DFT results

| crystal | case | functional | remark | result |
|---|---|---|---|---|
| InGaZnO4 with an amorphous structure | O atom (bonded to 2 Ga and 1 Zn; 3.01 Å from the defect) at an O vacancy holding two H (charge 0; as two H on metals; the missing O was bonded to 1 In and 2 Ga; nearest metals Ga at 2.0 Å, Ga at 2.0 Å, In at 2.4 Å, Zn at 2.9 Å and Zn at 3.0 Å) | DFT (r2SCAN) | such values missed their lab check; a learned potential made the glass | ¹⁷O NMR quadrupolar coupling parameter C_Q 4.85 MHz; electric field gradient asymmetry parameter 0.29 |
| non-crystalline In-Zn oxide of metal composition In:Zn = 1:3 | O atom (bonded to 1 In and 3 Zn; 3.32 Å from the defect) at interstitial H (charge -1; as a hydroxyl; nearest metals Zn at 2.2 Å, Zn at 2.4 Å, Zn at 2.4 Å, In at 2.6 Å and Zn at 2.7 Å) | DFT (r2SCAN) | such values missed their lab check; a learned potential made the glass; it may ionize in a larger cell; metals trap two of the electrons, and in HSE06 such forms are almost never as stable as charge +1; includes a lasting rearrangement of the glass | ¹⁷O NMR quadrupolar coupling parameter C_Q 2.16 MHz; electric field gradient asymmetry parameter 0.33 |
| amorphous 5:1:3 indium-gallium-zinc oxide | O atom (bonded to 2 In and 2 Zn at 1.96 to 2.18 Å), defect-free, melt-quenched sample 1 | HSE06 on r2SCAN geometries | such values missed their lab check; a learned potential made the glass | ¹⁷O NMR quadrupolar coupling parameter C_Q -2.44 MHz |
| amorphous 4:2:3 indium-gallium-zinc oxide | O atom (bonded to 3 In and 1 Ga; 2.82 Å from the defect) at an O vacancy holding two H (charge 0; as two H on metals; the missing O was bonded to 3 In and 1 Zn; nearest metals Zn at 2.1 Å, In at 2.2 Å, In at 2.3 Å, In at 2.5 Å and Zn at 3.1 Å) | LAK on r2SCAN geometries | such values missed their lab check; a learned potential made the glass | ¹⁷O NMR quadrupolar coupling parameter C_Q -1.61 MHz |
| Ga2O3 with an amorphous structure | O atom (bonded to 4 Ga at 1.90 to 2.30 Å), defect-free, melt-quenched sample 3 | LAK on r2SCAN geometries | such values missed their lab check; a learned potential made the glass | ¹⁷O NMR quadrupolar coupling parameter C_Q 3.70 MHz |
| amorphous 1:2:1 indium-gallium-zinc oxide | O atom (bonded to 1 In and 2 Ga; 3.45 Å from the defect) at an O vacancy holding two H (charge 0; as two H on metals; the missing O was bonded to 1 Ga and 3 Zn; nearest metals Zn at 1.7 Å, Zn at 1.9 Å, Zn at 1.9 Å, Ga at 2.4 Å and In at 3.5 Å) | DFT (r2SCAN) | such values missed their lab check; a learned potential made the glass; includes a lasting rearrangement of the glass | ¹⁷O NMR quadrupolar coupling parameter C_Q 6.45 MHz; electric field gradient asymmetry parameter 0.06 |
| amorphous In-Ga-Zn oxide (In:Ga:Zn = 3:1:2) | O atom (bonded to 3 In and 1 Zn at 2.04 to 2.25 Å), defect-free, quenched sample 2 | DFT (r2SCAN) | such values missed their lab check; a learned potential made the glass | ¹⁷O NMR quadrupolar coupling parameter C_Q -2.75 MHz; electric field gradient asymmetry parameter 0.24 |
| amorphous In-Ga-Zn oxide (In:Ga:Zn = 1:1:2) | O atom (bonded to 1 In and 3 Zn; to 1 In and 2 Zn without the defect; 2.60 Å from the defect) at interstitial H (charge -1; as H on metal; nearest metals Zn at 1.7 Å, In at 1.9 Å, Zn at 2.3 Å, Zn at 2.9 Å and Ga at 3.1 Å) | HSE06 on r2SCAN geometries | such values missed their lab check; a learned potential made the glass; usually not the lowest form at this charge; includes a lasting rearrangement of the glass | ¹⁷O NMR quadrupolar coupling parameter C_Q 1.62 MHz |
| amorphous 3:2:1 indium-gallium-zinc oxide | O atom (bonded to 3 In and 1 Zn; 3.08 Å from the defect) at interstitial H (charge +1; as a hydroxyl; nearest metals Ga at 2.4 Å, In at 2.6 Å, Zn at 2.6 Å, Ga at 2.8 Å and In at 3.1 Å) | DFT (r2SCAN) | such values missed their lab check; a learned potential made the glass | ¹⁷O NMR quadrupolar coupling parameter C_Q 3.78 MHz; electric field gradient asymmetry parameter 0.29 |
| amorphous Ga-Zn oxide (Ga:Zn = 1:1) | O atom (bonded to 3 Ga; 2.78 Å from the defect) at interstitial H (charge +1; as a hydroxyl; nearest metals Ga at 2.4 Å, Ga at 2.5 Å, Ga at 2.5 Å, Zn at 2.6 Å and Zn at 2.7 Å) | LAK on r2SCAN geometries | such values missed their lab check; a learned potential made the glass | ¹⁷O NMR quadrupolar coupling parameter C_Q 4.02 MHz |
| non-crystalline In-Zn oxide of metal composition In:Zn = 1:5 | O atom (bonded to 1 In and 3 Zn at 1.92 to 2.11 Å), defect-free, melt-quenched sample 1 | r2SCAN with semicore states | such values missed their lab check; a learned potential made the glass | ¹⁷O NMR quadrupolar coupling parameter C_Q -1.93 MHz |
| non-crystalline Ga-Zn oxide of metal composition Ga:Zn = 5:1 | O atom (bonded to 3 Ga; 3.69 Å from the defect) at an O vacancy (charge +2; the missing O was bonded to 2 Ga and 2 Zn; nearest metals Ga at 2.2 Å, Ga at 2.4 Å, Zn at 2.5 Å, Zn at 2.7 Å and Ga at 3.0 Å) | HSE06 on r2SCAN geometries | such values missed their lab check; a learned potential made the glass; includes a lasting rearrangement of the glass | ¹⁷O NMR quadrupolar coupling parameter C_Q -4.63 MHz |
| amorphous In-Ga-Zn oxide (In:Ga:Zn = 5:1:6) | O atom (bonded to 2 In and 1 Zn at 1.94 to 2.08 Å), defect-free, quenched sample 3 | r2SCAN with semicore states | such values missed their lab check; a learned potential made the glass; the sign means little, as η is near 1 | ¹⁷O NMR quadrupolar coupling parameter C_Q 4.15 MHz |
| non-crystalline In-Ga oxide of metal composition In:Ga = 2:1 | O atom (bonded to 3 In and 1 Ga; 2.69 Å from the defect) at an O vacancy (charge 0; the missing O was bonded to 4 In; nearest metals In at 1.9 Å, In at 2.1 Å, In at 2.2 Å, In at 2.6 Å and In at 3.6 Å) | DFT (r2SCAN) | such values missed their lab check; a learned potential made the glass; it may ionize in a larger cell | ¹⁷O NMR quadrupolar coupling parameter C_Q 2.99 MHz; electric field gradient asymmetry parameter 0.22 |
| amorphous 1:3:6 indium-gallium-zinc oxide | O atom (bonded to 2 In, 1 Ga and 1 Zn at 1.87 to 2.50 Å), defect-free, melt-quenched sample 4 | r2SCAN with semicore states | such values missed their lab check; a learned potential made the glass | ¹⁷O NMR quadrupolar coupling parameter C_Q -3.54 MHz |
| amorphous In-Ga-Zn oxide (In:Ga:Zn = 10:1:1) | O atom (neighbours In at 2.13 Å (which has 5 O), In at 2.16 Å (5 O), In at 2.28 Å (6 O), In at 2.42 Å (5 O); 2.72 Å from the defect) at an O vacancy (charge 0; the missing O was bonded to 4 In; nearest metals In at 1.9 Å, In at 2.1 Å, In at 2.3 Å, In at 2.3 Å and In at 3.4 Å) | DFT (r2SCAN) | such values missed their lab check; a learned potential made the glass | ¹⁷O NMR quadrupolar coupling parameter C_Q 1.85 MHz; electric field gradient asymmetry parameter 0.80 |
| amorphous 1:3:2 indium-gallium-zinc oxide | O atom (bonded to 2 Ga and 1 Zn; 3.28 Å from the defect) at interstitial H (charge +1; as a hydroxyl; nearest metals Ga at 2.4 Å, In at 2.7 Å, In at 2.7 Å, Ga at 3.0 Å and Zn at 3.3 Å) | DFT (r2SCAN) | such values missed their lab check; a learned potential made the glass | ¹⁷O NMR quadrupolar coupling parameter C_Q 5.16 MHz; electric field gradient asymmetry parameter 0.44 |
| amorphous In2O3 | O atom (bonded to 3 In; 3.45 Å from the defect) at an O vacancy holding two H (charge +2; as one H on metal and a hydroxyl; the missing O was bonded to 4 In; nearest metals In at 2.1 Å, In at 2.5 Å, In at 2.8 Å, In at 2.9 Å and In at 3.5 Å) | DFT (r2SCAN) | such values missed their lab check; a learned potential made the glass | ¹⁷O NMR quadrupolar coupling parameter C_Q 4.87 MHz; electric field gradient asymmetry parameter 0.36 |
| amorphous In-Ga oxide (In:Ga = 3:1) | O atom (bonded to 2 In and 2 Ga; 3.59 Å from the defect) at an O vacancy holding one H (charge +1; as H on metal; the missing O was bonded to 3 In and 1 Ga; nearest metals Ga at 1.8 Å, In at 2.3 Å, In at 2.4 Å, In at 2.8 Å and In at 3.7 Å) | DFT (r2SCAN) | such values missed their lab check; a learned potential made the glass | ¹⁷O NMR quadrupolar coupling parameter C_Q 2.10 MHz; electric field gradient asymmetry parameter 0.60 |
| amorphous In-Ga-Zn oxide (In:Ga:Zn = 2:2:1) | O atom (bonded to 1 Ga and 3 Zn at 1.84 to 2.03 Å), defect-free, quenched sample 4 | HSE06 on r2SCAN geometries | such values missed their lab check; a learned potential made the glass | ¹⁷O NMR quadrupolar coupling parameter C_Q -2.40 MHz |
| amorphous 4:1:1 indium-gallium-zinc oxide | O atom (bonded to 4 In; 3.40 Å from the defect) at an O vacancy (charge 0; the missing O was bonded to 4 In; nearest metals In at 1.6 Å, In at 2.0 Å, In at 2.2 Å, In at 2.6 Å and Ga at 3.7 Å) | LAK on r2SCAN geometries | such values missed their lab check; a learned potential made the glass; it may ionize in a larger cell | ¹⁷O NMR quadrupolar coupling parameter C_Q -2.52 MHz |